Computed values

With a collision-limit estimate on PBE0-D3(BJ), we obtain for the gas-phase reaction [Ba(OiPr)2]2 → 2 Ba(OiPr)2 (remark: not checked against measurements) a log10 of an upper bound on the high-pressure rate constant in s⁻¹ (200 °C) of -1.0, a log10 of an upper bound on the high-pressure rate constant in s⁻¹ (300 °C) of 3.0 and a log10 of an upper bound on the high-pressure rate constant in s⁻¹ (400 °C) of 5.7.
Calculations on the gas-phase reaction Al(NMe2)2(OiPr) → Al(NMe2)(OiPr) + NMe2 with a collision-limit estimate on ωB97M(2)//PBE0-D3(BJ) (remark: not checked against measurements) yield a log10 of an upper bound on the high-pressure rate constant in s⁻¹ (200 °C) of -22.1, a log10 of an upper bound on the high-pressure rate constant in s⁻¹ (300 °C) of -14.8 and a log10 of an upper bound on the high-pressure rate constant in s⁻¹ (400 °C) of -9.6.
With a collision-limit estimate on ωB97M(2)//PBE0-D3(BJ), we obtain for the gas-phase reaction Mo(CF3)F5 → MoF5 + CF3 (remark: not checked against measurements) a log10 of an upper bound on the high-pressure rate constant in s⁻¹ (200 °C) of 10.2, a log10 of an upper bound on the high-pressure rate constant in s⁻¹ (300 °C) of 11.8 and a log10 of an upper bound on the high-pressure rate constant in s⁻¹ (400 °C) of 13.0.
Calculations on the gas-phase reaction Ti(OH)4 → Ti(OH)3 + OH with a collision-limit estimate on PBE0-D3(BJ) (remark: not checked against measurements) yield a log10 of an upper bound on the high-pressure rate constant in s⁻¹ (200 °C) of -28.9, a log10 of an upper bound on the high-pressure rate constant in s⁻¹ (300 °C) of -20.7 and a log10 of an upper bound on the high-pressure rate constant in s⁻¹ (400 °C) of -15.0.
With a collision-limit estimate on ωB97M(2)//PBE0-D3(BJ), we obtain for the gas-phase reaction Hf(SiMe3)(NMe2)3 → Hf(NMe2)3 + SiMe3 (remark: not checked against measurements) a log10 of an upper bound on the high-pressure rate constant in s⁻¹ (200 °C) of -12.3, a log10 of an upper bound on the high-pressure rate constant in s⁻¹ (300 °C) of -6.7 and a log10 of an upper bound on the high-pressure rate constant in s⁻¹ (400 °C) of -2.8.
With a collision-limit estimate on PBE0-D3(BJ), we obtain for the gas-phase reaction Lu(OMe)3 → Lu(OMe)2 + OMe (remark: not checked against measurements) a log10 of an upper bound on the high-pressure rate constant in s⁻¹ (200 °C) of -28.6, a log10 of an upper bound on the high-pressure rate constant in s⁻¹ (300 °C) of -20.5 and a log10 of an upper bound on the high-pressure rate constant in s⁻¹ (400 °C) of -14.8.
Calculations on the gas-phase reaction HfCp(NMe2)3 → Hf(NMe2)3 + Cp with a collision-limit estimate on r2SCAN-D4//PBE0-D3(BJ) (remark: not checked against measurements) yield a log10 of an upper bound on the high-pressure rate constant in s⁻¹ (200 °C) of -23.0, a log10 of an upper bound on the high-pressure rate constant in s⁻¹ (300 °C) of -15.5 and a log10 of an upper bound on the high-pressure rate constant in s⁻¹ (400 °C) of -10.2.
Calculations on the gas-phase reaction GaCl3(PH3) → GaCl3 + PH3 with a collision-limit estimate on CCSD(T)//PBE0-D3(BJ) (remark: not checked against measurements) yield a log10 of an upper bound on the high-pressure rate constant in s⁻¹ (200 °C) of 10.0, a log10 of an upper bound on the high-pressure rate constant in s⁻¹ (300 °C) of 11.2 and a log10 of an upper bound on the high-pressure rate constant in s⁻¹ (400 °C) of 12.1.
With a collision-limit estimate on r2SCAN-D4//PBE0-D3(BJ), we obtain for the gas-phase reaction ZnH2 → ZnH + H (remark: not checked against measurements) a log10 of an upper bound on the high-pressure rate constant in s⁻¹ (200 °C) of -18.8, a log10 of an upper bound on the high-pressure rate constant in s⁻¹ (300 °C) of -12.6 and a log10 of an upper bound on the high-pressure rate constant in s⁻¹ (400 °C) of -8.2.
Calculations on the gas-phase reaction TiI(NMe2)3 → TiI(NMe2)2 + NMe2 with a collision-limit estimate on CCSD(T)//PBE0-D3(BJ) (remark: not checked against measurements) yield a log10 of an upper bound on the high-pressure rate constant in s⁻¹ (200 °C) of -18.8, a log10 of an upper bound on the high-pressure rate constant in s⁻¹ (300 °C) of -11.9 and a log10 of an upper bound on the high-pressure rate constant in s⁻¹ (400 °C) of -7.1.
With a collision-limit estimate on CCSD(T)//PBE0-D3(BJ), we obtain for the gas-phase reaction Pt(CO)3(PMe3) → Pt(CO)2(PMe3) + CO (remark: not checked against measurements) a log10 of an upper bound on the high-pressure rate constant in s⁻¹ (200 °C) of 12.3.
With a collision-limit estimate on r2SCAN-D4//PBE0-D3(BJ), we obtain for the gas-phase reaction IrCl(cod) → Ir(cod) + Cl (cod: 1,5-cyclooctadiene) (remark: not checked against measurements) a log10 of an upper bound on the high-pressure rate constant in s⁻¹ (200 °C) of -33.6, a log10 of an upper bound on the high-pressure rate constant in s⁻¹ (300 °C) of -24.8 and a log10 of an upper bound on the high-pressure rate constant in s⁻¹ (400 °C) of -18.5.
Calculations on the gas-phase reaction [ZnH(OiPr)]2 → 2 ZnH(OiPr) with a collision-limit estimate on PBE0-D3(BJ) (remark: not checked against measurements) yield a log10 of an upper bound on the high-pressure rate constant in s⁻¹ (200 °C) of 0.9, a log10 of an upper bound on the high-pressure rate constant in s⁻¹ (300 °C) of 4.0 and a log10 of an upper bound on the high-pressure rate constant in s⁻¹ (400 °C) of 6.1.
With a collision-limit estimate on ωB97M(2)//PBE0-D3(BJ), we obtain for the gas-phase reaction [InCl2(OH)]2 → 2 InCl2(OH) (remark: not checked against measurements) a log10 of an upper bound on the high-pressure rate constant in s⁻¹ (200 °C) of -4.5, a log10 of an upper bound on the high-pressure rate constant in s⁻¹ (300 °C) of -0.1 and a log10 of an upper bound on the high-pressure rate constant in s⁻¹ (400 °C) of 2.9.
With a collision-limit estimate on CCSD(T)//PBE0-D3(BJ), we obtain for the gas-phase reaction SeH(OEt) → SeH + OEt (remark: not checked against measurements) a log10 of an upper bound on the high-pressure rate constant in s⁻¹ (200 °C) of -6.0, a log10 of an upper bound on the high-pressure rate constant in s⁻¹ (300 °C) of -1.8 and a log10 of an upper bound on the high-pressure rate constant in s⁻¹ (400 °C) of 1.1.
Calculations on the gas-phase reaction SeMe(NH2) → SeMe + NH2 with a collision-limit estimate on r2SCAN-D4//PBE0-D3(BJ) (remark: not checked against measurements) yield a log10 of an upper bound on the high-pressure rate constant in s⁻¹ (200 °C) of -7.1, a log10 of an upper bound on the high-pressure rate constant in s⁻¹ (300 °C) of -2.8 and a log10 of an upper bound on the high-pressure rate constant in s⁻¹ (400 °C) of 0.2.
Calculations on the gas-phase reaction MnCp(vtms)(CO)2 → MnCp(vtms)(CO) + CO (vtms: vinyltrimethylsilane) with a collision-limit estimate on ωB97M(2)//PBE0-D3(BJ) (remark: not checked against measurements; the functionals disagree widely; far from the other functionals) yield a log10 of an upper bound on the high-pressure rate constant in s⁻¹ (200 °C) of -9.7, a log10 of an upper bound on the high-pressure rate constant in s⁻¹ (300 °C) of -4.7 and a log10 of an upper bound on the high-pressure rate constant in s⁻¹ (400 °C) of -1.2.
Calculations on the gas-phase reaction B(NHtBu)3 → B(NHtBu)2 + NHtBu with a collision-limit estimate on CCSD(T)//PBE0-D3(BJ) (remark: not checked against measurements) yield a log10 of an upper bound on the high-pressure rate constant in s⁻¹ (200 °C) of -30.8, a log10 of an upper bound on the high-pressure rate constant in s⁻¹ (300 °C) of -21.6 and a log10 of an upper bound on the high-pressure rate constant in s⁻¹ (400 °C) of -15.2.
Calculations on the gas-phase reaction IrCp(CO)(SMe2) → IrCp(CO) + Me2S with a collision-limit estimate on CCSD(T)//PBE0-D3(BJ) (remark: not checked against measurements; a ground state's spin is unsure) yield a log10 of an upper bound on the high-pressure rate constant in s⁻¹ (200 °C) of -4.1, a log10 of an upper bound on the high-pressure rate constant in s⁻¹ (300 °C) of 0.0 and a log10 of an upper bound on the high-pressure rate constant in s⁻¹ (400 °C) of 3.0.
With a collision-limit estimate on PBE0-D3(BJ), we obtain for the gas-phase reaction NbPhCl4 → NbCl4 + Ph (remark: not checked against measurements) a log10 of an upper bound on the high-pressure rate constant in s⁻¹ (200 °C) of -2.8, a log10 of an upper bound on the high-pressure rate constant in s⁻¹ (300 °C) of 1.1 and a log10 of an upper bound on the high-pressure rate constant in s⁻¹ (400 °C) of 3.8.
Calculations on the gas-phase reaction Sb(OH)3 → Sb(OH)2 + OH with a collision-limit estimate on CCSD(T)//PBE0-D3(BJ) (remark: not checked against measurements) yield a log10 of an upper bound on the high-pressure rate constant in s⁻¹ (200 °C) of -23.6, a log10 of an upper bound on the high-pressure rate constant in s⁻¹ (300 °C) of -16.4 and a log10 of an upper bound on the high-pressure rate constant in s⁻¹ (400 °C) of -11.3.
Calculations on the gas-phase reaction AsMe2(NMe2) → AsMe2 + NMe2 with a collision-limit estimate on CCSD(T)//PBE0-D3(BJ) (remark: not checked against measurements) yield a log10 of an upper bound on the high-pressure rate constant in s⁻¹ (200 °C) of -7.3, a log10 of an upper bound on the high-pressure rate constant in s⁻¹ (300 °C) of -2.7 and a log10 of an upper bound on the high-pressure rate constant in s⁻¹ (400 °C) of 0.5.
Calculations on the gas-phase reaction PtBr4 → PtBr3 + Br with a collision-limit estimate on ωB97M(2)//PBE0-D3(BJ) (remark: not checked against measurements; the functionals disagree widely; a ground state's spin is unsure) yield a log10 of an upper bound on the high-pressure rate constant in s⁻¹ (200 °C) of 0.9, a log10 of an upper bound on the high-pressure rate constant in s⁻¹ (300 °C) of 3.7 and a log10 of an upper bound on the high-pressure rate constant in s⁻¹ (400 °C) of 5.6.
With a collision-limit estimate on PBE0-D3(BJ), we obtain for the gas-phase reaction ZnClI → ZnCl + I (remark: not checked against measurements) a log10 of an upper bound on the high-pressure rate constant in s⁻¹ (200 °C) of -17.8, a log10 of an upper bound on the high-pressure rate constant in s⁻¹ (300 °C) of -11.8 and a log10 of an upper bound on the high-pressure rate constant in s⁻¹ (400 °C) of -7.6.